1. near-interface V_O at Si(001)/SiO₂, interface model 3, 2.7 Å deep in the a-SiO₂ layer measured from interface 1, bonded to 2 Si: TASK (remark: one site in one model; shallow levels aren't counted) q for all EF within the Si band gap 0.00 e